DFT results

compound & symmetry & system & theory & d_min(Cr–P), q = -2 [angstrom] & off-center distance of the Cr dopant, charge state -2 [angstrom] \\
\hline
Ga₃AlP₄ & P4̄3m & Cr at the Al position, atomically ordered alloy & r2SCAN & 2.39 & 0.01 \\